compound  case  functional  remark  electron-impact total ionization cross section (TICS) at 200 eV [Å²]  electron-impact total ionization cross section (TICS) at 500 eV [Å²]  electron-impact total ionization cross section (TICS) at 1000 eV [Å²]
gaseous NF2  name: nitrogen difluoride  binary-encounter-Bethe (BEB) theory on Hartree-Fock orbitals with an ωB97M-V threshold  not checked against measurements  3.26  2.20  1.42
gaseous GeH3F  name: fluorogermane  binary-encounter-Bethe (BEB) theory on Hartree-Fock orbitals with an ωB97M-V threshold  not checked against measurements  4.09  2.45  1.50
gaseous MoO2FCl  name: chlorofluorodioxomolybdenum  binary-encounter-Bethe (BEB) theory on Hartree-Fock orbitals with an ωB97M-V threshold  not checked against measurements; Hartree-Fock's electronic state may differ from DFT's  8.11  5.12  3.20
gaseous FCN  name: cyanogen fluoride  binary-encounter-Bethe (BEB) theory on Hartree-Fock orbitals with an ωB97M-V threshold  not checked against measurements  3.40  2.17  1.36
gaseous InF2Cl  name: chlorodifluoroindium  binary-encounter-Bethe (BEB) theory on Hartree-Fock orbitals with an ωB97M-V threshold  not checked against measurements  7.07  4.60  2.92
gaseous CF3Cl  name: chlorotrifluoromethane  binary-encounter-Bethe (BEB) theory on Hartree-Fock orbitals with an ωB97M-V threshold  not checked against measurements  6.17  3.99  2.52
gaseous GaHFCl  name: chlorofluorohydridogallium  binary-encounter-Bethe (BEB) theory on Hartree-Fock orbitals with an ωB97M-V threshold  not checked against measurements  5.76  3.68  2.34
gaseous LuF3  name: lutetium trifluoride  binary-encounter-Bethe (BEB) theory on Hartree-Fock orbitals with an ωB97M-V threshold  not checked against measurements; its ionization threshold is unsure; Hartree-Fock's electronic state may differ from DFT's  6.28  4.49  3.04
gaseous GeF3Br  name: bromotrifluorogermane  binary-encounter-Bethe (BEB) theory on Hartree-Fock orbitals with an ωB97M-V threshold  not checked against measurements  7.15  4.50  2.81
gaseous CrF5  name: chromium pentafluoride  binary-encounter-Bethe (BEB) theory on Hartree-Fock orbitals with an ωB97M-V threshold  not checked against measurements; Hartree-Fock's electronic state may differ from DFT's  7.01  4.87  3.17
gaseous [ZnF2]2  name: zinc difluoride dimer  binary-encounter-Bethe (BEB) theory on Hartree-Fock orbitals with an ωB97M-V threshold  not checked against measurements; its ionization threshold is unsure  8.65  6.24  4.18
gaseous POF  name: fluorooxophosphorus  binary-encounter-Bethe (BEB) theory on Hartree-Fock orbitals with an ωB97M-V threshold  not checked against measurements  4.17  2.63  1.64
gaseous PdF3  name: palladium trifluoride  binary-encounter-Bethe (BEB) theory on Hartree-Fock orbitals with an ωB97M-V threshold  not checked against measurements; its ionization threshold is unsure; Hartree-Fock's electronic state may differ from DFT's  6.35  4.30  2.77
gaseous PtF4  name: platinum tetrafluoride  binary-encounter-Bethe (BEB) theory on Hartree-Fock orbitals with an ωB97M-V threshold  not checked against measurements; Hartree-Fock's electronic state may differ from DFT's  7.07  4.80  3.09